Within r2SCAN+rVV10, Tl2SrCl4 (P4/mmm) is found to have a mean atomic volume of 27.6 Å^3/atom.